crystal	case	functional	remark	result
cleavage of surface-bound SiN into adsorbed N and Si atoms on the Al-terminated (110) facet of γ-TiAl	-	rev-vdW-DF2	not checked against measurements	ΔE of reaction with adsorbates at infinite separation -0.08 eV
bare Cu(111)	reaction AlMe3 → C3H8Al* + H* (by C-H scission; AlMe3 = trimethylaluminium) at a full inhibitor layer of butanethiol (bound by BuSH → C4H9S* + ½ H2; 6.1 per nm²), less one molecule per cell,, 1.48 nm² cell	rev-vdW-DF2//r²SCAN+rVV10	not checked against measurements	ΔE, separated reactants → adsorbed products -0.02 eV
a-SiO2 with a surface OH coverage of 4.1 per nm²	reaction [C4H10O2Si]H* + Ru(EtCp)2 → [C4H10O2Si]Ru(EtCp)* + EtCpH (Ru(EtCp)2 = bis(ethylcyclopentadienyl)ruthenium) at a full inhibitor layer of butyltrihydroxysilane (bound by Si(nBu)(OH)3 + H* → SiC4H11O2* + H2O; 2.8 per nm²), less one molecule per cell,, in-plane cell area 1.45 nm²	rev-vdW-DF2//r²SCAN+rVV10	not checked against measurements; one patch of a glass that a learned potential made; the separated products may be too high; the slab has a lower form	ΔE_rxn (separated reactants → separated products) 1.84 eV
beta-Si3N4 (0001) with 6.0 OH and 6.0 NH groups per nm²	reaction O-H* + HfCp(NMe2)3 → O-Hf(C5H5)(NMe2)2* + HNMe2 (HfCp(NMe2)3 = (cyclopentadienyl)tris(dimethylamido)hafnium), in-plane cell area 1.50 nm²	optB88-vdW//r²SCAN+rVV10	not checked against measurements; the gaseous product is hardly bound there; the slab has a lower form	ΔE, separated reactants → adsorbed products -1.60 eV
AlHF2* → AlF2* + H* on the Al-terminated RuAl(100) surface	-	rev-vdW-DF2	this method puts whole depositions too far uphill	ΔE of reaction with adsorbates at infinite separation 0.69 eV
hydroxylated (-111) surface of monoclinic ZrO2, with 4.5 bridging OH groups per nm²	reaction [C4H9S]* + Hf(NMe2)4 → NMe2* + [C4H9S]Hf(NMe2)3 (Hf(NMe2)4 = tetrakis(dimethylamido)hafnium) at a full inhibitor layer of butanethiol (bound by BuSH + OH* → C4H9S* + H2O; 3.0 per nm²), in-plane cell area 1.33 nm²	rev-vdW-DF2//r²SCAN+rVV10	not checked against measurements	ΔE_rxn (separated reactants → separated products) 0.71 eV
amorphous Si42C10O64 cell representing H-free SiOC with 9 at.% C	reaction Si-C + H2 → Si-H + H-C of one molecule with one Si-C bond, one typical bond, r(Si–C) = 1.89 Å, CN(attacked Si) = 2 O + 2 C, CN(leaving C) = 4 Si, θ at C = 84°, 103°, 112° relative to the bond	r²SCAN+rVV10	this method missed its lab check on reaction energies; the glass is a bond-switching model	overall reaction energy from the free gas molecule and guest-free glass to the product (negative if downhill) 0.66 eV
MoO(OH)Cl2* → MoOCl2* + OH* on Si-terminated Mo3Si(110)	-	r²SCAN+rVV10//rev-vdW-DF2	this method puts whole depositions too far uphill	ΔE of reaction with adsorbates at infinite separation 0.08 eV
formation of C2H2* and H* from CH2CH* on the Mo/N-terminated β-Mo2N(001) slab	-	r²SCAN+rVV10//rev-vdW-DF2	not checked against measurements	ΔE of reaction with adsorbates at infinite separation 0.01 eV
step from cyclo[C(C(CH2)2)CCHC(CH3)CHCH]* and O* (initial state) to cyclo[C(C(CH)(CH2))CCHC(CH3)CHCH]* and OH* (final state) on the Ru(10-15) facet	-	rev-vdW-DF2	not checked against measurements	ΔE of reaction with adsorbates at infinite separation 0.02 eV
reaction AlH(Me-amd)* → Al(Me-amd)* + H* on Al/Ni-terminated NiAl(110)	Me-amd: N,N'-dimethylacetamidinate	rev-vdW-DF2	this method puts whole depositions too far uphill	ΔE of reaction with adsorbates at infinite separation -0.08 eV
SiF3* → SiF2* + F* on Mo(111)	-	RPBE//rev-vdW-DF2	not checked against measurements	ΔE of reaction with adsorbates at infinite separation -0.16 eV
breakdown of Co(CO)3 already adsorbed on Co/Si-terminated CoSi2(110) into Co(CO)2* and CO*	-	RPBE//rev-vdW-DF2	this method puts whole depositions too far uphill	ΔE of reaction with adsorbates at infinite separation -0.39 eV
W(110) with 0.9 F per nm² on its terrace	etch step *WO2F + *F → WO2F2(g) (the W is an adatom, and takes F from the terrace), 1.13 nm² cell	r²SCAN+rVV10	not checked against measurements	ΔE_rxn (to separated products) 4.37 eV; reaction energy to the adsorbed products, before desorption 0.64 eV; E_des of the gaseous product 3.73 eV; E(adsorbed product, lowest form found) − E(reactant state) 0.11 eV; desorption energy of the gaseous product from its lowest adsorbed form found 4.26 eV
Si(110), with one H on each top Si atom	etch step (*Si)SiH3 + H(g) → *Si• + SiH4(g) (H• breaking the last Si-Si back bond; once the site has reacted with 2 H2), 1.25 nm² cell	HSE06-D3(BJ)//r²SCAN+rVV10	not checked against measurements; may include the relief of strain in an etched pit	ΔE (separated reactants → separated products) -1.71 eV; relative energy of the adsorbed product state (separated reactants = 0) -2.05 eV; desorption energy of the gas-phase product 0.34 eV
bare C54 TiSi2(001) surface	reaction Hf(OtBu)4 → C16H35HfO4* + H* (by C-H scission; Hf(OtBu)4 = tetrakis(tert-butoxo)hafnium), in-plane cell area 1.57 nm²	optB88-vdW//r²SCAN+rVV10	not checked against measurements; the slab has a lower form	ΔE, separated reactants → adsorbed products -2.83 eV